1. L12 TaIr$_{3}$: sX-LDA computed VBM–CBM gap 0.00 eV
2. cesium tetrahydroborate(001) [F$\bar{4}$3m], 14.4 Å film: GW (G0W0 from r²SCAN) (remark: doubtful) computed VBM–CBM gap 8.89 eV